Simulation summary

rhombohedral Sc4RhPd2Ag [R-3m, rhombohedral]
functional: r2SCAN+D3(BJ)
remark: doubtful: it includes the strain energy of another functional's geometry
heat of formation: -0.8 eV atom⁻¹

TiIrCoGe [I-4m2]
functional: DFT-r2SCAN
heat of formation: -0.5 eV atom⁻¹

hexagonal VRu3 [P6_3/mmc, hexagonal]
functional: DFT-PBEsol
heat of formation: -0.1 eV atom⁻¹

Cd2Zn4STe2Se3 [Cm]
functional: MS0
remark: doubtful: it includes the strain energy of another functional's geometry
heat of formation: -0.6 eV atom⁻¹